Calculations on delta-Al3Pd2 (P-3m1) with HSE06 yield a density of states within about 0.2 eV of the Fermi level of 0.199 states/eV per atom, a shear modulus (Hill average) of 74.65 GPa, a Young's modulus (Hill average) of 189.9 GPa, an elastic constant C11 of 233.2 GPa, an elastic constant C12 of 92.27 GPa and an elastic constant C13 of 80.57 GPa.

Calculations on AlZnAgSc (F-43m) with MACE-MPA-0 (machine-learned potential) yield a formation energy of -0.32 eV per atom.

Calculations on zinc telluride (P6_422) (pressure: 6 GPa) with r2SCAN yield a hole mass (harmonic mean over directions) of 0.316 m_e. In experiments on ZnTe (F-43m) at ambient pressure, the hole mass is 0.6 m_e (300 K).

With r2SCAN+D3(BJ), we obtain for ZrTaSe4 (P-3m1) a volume of 23.7 Å³ per atom.

Calculations on Pu2SOF2 (P-4m2) (P-4m2 order with 100% unlike pairs) with HSE12 yield a largest spin moment on one atom of 4.515 μB.

With r2SCAN, we obtain for Ti3VO8 (Immm) (+1.5% biaxial strain in the (100) plane) a volume of 10.5 Å³ per atom.

Calculations on fcc Ar (Fm-3m) with rVV10 (remark: doubtful: two programs disagree under rVV10) yield a volume of 34.6 Å³ per atom.

With optB88-vdW, we obtain for CuRuMg2 (P4/mmm) a density of states within about 0.2 eV of the Fermi level of 0.443 states/eV per atom and a mean Fermi velocity of 4.614 10⁵ m/s.

With HISS, we obtain for Pu2Rh2In (P4/mbm) a net magnetic moment of 2.05 μB per atom.

Calculations on ZrTlAg3S4 (P-43m) with PBEsol yield a mean electron effective mass of 0.59 electron masses.

With r2SCAN, we obtain for WNbTa6C4N4 (Fmm2) (uniaxial strain ε = +1% along [010]) a longest distance from W to its first shell of neighbours of 2.238 Å and a mean transverse strain of -0.227 %.

Calculations on ordered Ba0.5Sr0.5RuO3 (P3m1) with PBEsol yield a density of states within about 0.2 eV of the Fermi level of 0.675 states/eV per atom.

Calculations on Pt5Co3 (P4/mmm) with EAM (force field) yield a bulk modulus of 252 GPa.

With PBEsol, we obtain for MnRu2 (P-3m1) (constrained to the Fe2Mn lattice) a net magnetic moment of 0.46 μB per atom.

Calculations on Ni8Co2Mn (C2/m) with MS-PBEl yield a net magnetic moment of 1.15 μB per atom.

Calculations on PbCdAgCuSe2Te2 (P1) with PET-MAD-S 1.6 (machine-learned potential) yield a bulk modulus of 44 GPa.